| Compound | Symmetry | System | Theory | Remark | Result |
|---|---|---|---|---|---|
| AgAlSi2As2P2 (110) surface | P-4 | - | r²SCAN | may be polar | surface energy σ 0.8 J m⁻² |
| RuIr4Te6Se4 | C2/m | - | r2SCAN+rVV10 | - | average volume per atom 22 A^3/atom |
| Sr4Ga9Sn14 | I-4 | element: Sr | a learned potential, harmonic, on a structure that the potential relaxed and DFT didn't | - | lowest Γ-point optical phonon frequency from a machine-learned potential (negative if imaginary) 16 cm⁻¹; highest Γ-point phonon frequency without LO-TO splitting (machine-learning potential) 231 cm⁻¹; lowest phonon frequency at cell-doubling wavevectors from a machine-learning potential (negative if imaginary) -12 cm⁻¹; highest phonon wavenumber calculated with a machine-learning force field 231 cm⁻¹ |
| TiNb2 | I4/mmm | - | r²SCAN | - | crystal density 7.31 g cm⁻³; cohesion energy 5.79 eV per atom; DOS at E_F 1.883 per eV per atom |
| Rb2BaPb2UO9 (10-10) surface | P-3m1 | - | r²SCAN | - | surface energy σ 0.8 J m⁻² |
| K3BaPr4CuSeS8 | Pmm2 | - | r2SCAN+rVV10 with independent particles and HSE06's gap, at long wavelengths | - | independent-particle birefringence Δn in the long-wavelength limit 0.160; static refractive index in the independent-particle approximation 2.21 |
| Li2LuCu2Te4 | R-3m | - | Meep, on r2SCAN+D4 | - | WGP extinction ratio at 248 nm 43.4 dB; pass-axis transmittance of the wire grid at 248 nm 39 % |
| SbB3O6 | P2_13 | - | HSE06 | - | calculated smallest direct gap 6.38 eV; calculated E_g^SOC 6.25 eV; crystal density 1.04 g cm⁻³; energy relative to competing phases 19 meV/atom |
| Fe2AlGe2 | P-4c2 | - | r²SCAN | - | formation energy per atom 0.1 eV per atom |
| Cs3Bi2NbV2O12 | C2/c | - | r²SCAN | - | average volume per atom 18 A^3/atom |
| Cu2ZrTe2Se | C2/m | (20-1) surface | r²SCAN | - | ionization potential 4.8 eV |
| InGaHf3N3SeBr | P-3 | - | r2SCAN+rVV10 | - | formation energy per atom -1.5 eV per atom |
| TiNb2C3 | P-3m1 | - | linear response in r2SCAN | - | electron-phonon coupling strength 0.73 |
| ordered ZnHf0.5Ti0.5N2 (91-1) surface | Cc | - | PBEsol | - | surface energy σ 1.4 J m⁻² |
| Cs3InAs2 | P21/c | - | r2SCAN+rVV10 | - | crystal density 4.48 g cm⁻³; energy relative to competing phases 23 meV/atom; cohesion energy 2.46 eV per atom |
| CaCu5-type YCu5 | P6/mmm | - | r²SCAN | - | net spin moment 0.0 μ_B/atom |